Simulation summary

formula	symmetry	system	theory	result
CoHfScZn	P4mm, No. 99	-	MACE-MPA-0 (machine-learned potential)	volume 17 Å³/atom
AuMg4PtRh2	R-3m, No. 166	+1% biaxial strain in the (0001) plane, other dimensions held	DFT (PBEsol)	density of states within about 0.2 eV of the Fermi level 0.190 states/eV per atom; energy relative to the unstrained cell 2.747 meV/atom; mean in-plane stress, positive in tension 2.933 GPa
C6GeSi5	P3m1, No. 156	-	DFT (r2SCAN)	density 3.595 g/cm³; mean distance to the nearest neighbour 1.854 Å; lattice constant a 3.034 Å; lattice constant c 16.52 Å; mean distance from the C site to its 4 nearest neighbours 1.827 Å
Al3Hf3NiPt2	P-62m, No. 189	+0.8% uniaxial strain along [0001]	HSEsol	density of states within about 0.2 eV of the Fermi level 0.202 states/eV per atom
GaO3Y	R3c, No. 161	-	mBJ	electron effective mass 0.55 m_e
AuIn2Ni2Pd	Cmmm, No. 65	-	DFT (PBEsol)	reflectance at 589 nm 57.91 %; refractive index at 589 nm 2.120; extinction coefficient at 589 nm 3.227; refractive index at 193 nm 1.167; extinction coefficient at 193 nm 1.733
SnSi3C2Ge2	P-4m2	-	GFN1-xTB (tight binding)	density of states within about 0.2 eV of the Fermi level 0.228 states/eV per atom
In3Pd2PtTi3	P-62m, No. 189	-	r2SCAN+rVV10	volume 17 Å³/atom
BrF2Rb	R-3m, No. 166	on the lattice of CsBrF2	DFT (PBEsol)	electron effective mass 1.20 m_e
Nb2Si4TaW4Zr	Amm2, No. 38	-	optB88-vdW	formation energy -0.3 eV/atom
Au2In2Sc3Zn2	Cm, No. 8	on the lattice of Sc3Au2Al2Zn2	vdW-DF3-opt2	density of states within about 0.2 eV of the Fermi level 0.602 states/eV per atom
Pt3Ti2W	P3m1, No. 156	at 12 GPa	DFT (PBEsol)	change in volume -4.597 %